First-principles data

HSE06 hybrid DFT predicts that interstitial Ru in In3AlAs4 (space group P-43m) (an ordered alloy) (remark: a lower state may be missing; spin-orbit coupling matters here, and is left out; less sure for a partly filled d or f shell; this method missed its lab check) has a (+1/0) level relative to the valence band maximum of 0.67 eV and a (+1/0) level's depth below the conduction band minimum of 0.36 eV.